crystal	system	functional	remark	lowest segregation energy relative to the same kind of site in bulk Al3Sc (negative if bound) [eV]
Si substituting for Al at the Σ3 (112)[1-10] symmetric tilt grain boundary in L12 Al3Sc	0.61 solute atoms per nm²	RPBE	not checked against measurements	-0.58